Calculated properties

With r2SCAN+rVV10, we obtain for AlCuNi2(100) surface (I4/mmm) (d_slab = 7.4 Å) a density of states within about 0.2 eV of the Fermi level of 0.507 states/eV per atom.
Calculations on AlTi2W(110) surface (P4/mmm) (d_slab = 4.6 Å) with rMS-RPBEl yield a density of states within about 0.2 eV of the Fermi level of 1.166 states/eV per atom.
Calculations on PdTiZr(101) surface (P4/mmm) (d_slab = 12.2 Å) with hybrid DFT (HSE06) yield a density of states within about 0.2 eV of the Fermi level of 0.625 states/eV per atom.
With r2SCAN+rVV10, we obtain for In5NiPd4(110) surface (P4/mmm) (d_slab = 9.0 Å) a density of states within about 0.2 eV of the Fermi level of 0.383 states/eV per atom.
With DFT (PBEsol), we obtain for the (111) surface of Y2Ni6B (Fm-3m) (13.4 Å film) (remark: doubtful: the average over energy may be far from the value at the Fermi level itself, and can even change the other way) a density of states within about 0.2 eV of the Fermi level of 0.508 states/eV per atom.
With mBEEF, we obtain for Rh5W(010) surface (Amm2) (d_slab = 8.2 Å) a density of states within about 0.2 eV of the Fermi level of 1.179 states/eV per atom.
With DFT (PBEsol), we obtain for CaGe2LaPd4 (P-6m2) a density of states within about 0.2 eV of the Fermi level of 0.577 states/eV per atom, a shear modulus (Hill average) of 32.87 GPa, a Young's modulus (Hill average) of 86.58 GPa, an elastic constant C11 of 168.3 GPa, an elastic constant C12 of 86.70 GPa and an elastic constant C13 of 48.44 GPa.
With DFT (r2SCAN), we obtain for CoPd3(110) surface (P4/mmm) (d_slab = 7.6 Å) a density of states within about 0.2 eV of the Fermi level of 0.833 states/eV per atom, a spin polarisation near the Fermi level of -56.42 % and a largest spin moment on one atom of 2.334 μB.
With DFT (r2SCAN), we obtain for the (110) surface of Mn2ZnGa (Fm-3m) (6.2 Å film) a density of states within about 0.2 eV of the Fermi level of 0.583 states/eV per atom, a spin polarisation near the Fermi level of -50.72 % and a largest spin moment on one atom of 4.141 μB.
With DFT (LDA), we obtain for InLa6Zn (I4/mmm) a density of states within about 0.2 eV of the Fermi level of 1.197 states/eV per atom.
Calculations on Al2BaPt2 (I4/mmm) with DFT (PBEsol) yield a density of states within about 0.2 eV of the Fermi level of 0.483 states/eV per atom.
Calculations on D019 Fe3Ga(10-10) surface (d_slab = 8.8 Å) with DFT (r2SCAN) yield a density of states within about 0.2 eV of the Fermi level of 0.676 states/eV per atom, a spin polarisation near the Fermi level of -34.06 % and a largest spin moment on one atom of 2.759 μB.
With DFT (PBEsol), we obtain for a (11-20) film of RbTeF6 (about 8 Å thick (on the ordered crystal's own axes), with Cl for the outermost F) (remark: doubtful: the average over energy may be far from the value at the Fermi level itself, and can even change the other way) a density of states within about 0.2 eV of the Fermi level of 0.680 states/eV per atom.
Calculations on Ba3Al2GeSi (Imm2) with DFT (PBEsol) yield a density of states within about 0.2 eV of the Fermi level of 0.552 states/eV per atom, a shear modulus (Hill average) of 21.30 GPa, a Young's modulus (Hill average) of 53.32 GPa, a Poisson's ratio (Hill average) of 0.252, a longitudinal speed of sound in a polycrystal of 3.815 km/s and a transverse speed of sound in a polycrystal of 2.198 km/s.
Calculations on GeSc5Te5(100) surface (C2/m) (d_slab = 6.0 Å) with DFT (LDA) yield a density of states within about 0.2 eV of the Fermi level of 0.691 states/eV per atom.
Calculations on the (110) surface of Ti7Mn2 (C2/m) (11.5 Å film) with hybrid DFT (HSE06) yield a density of states within about 0.2 eV of the Fermi level of 0.526 states/eV per atom.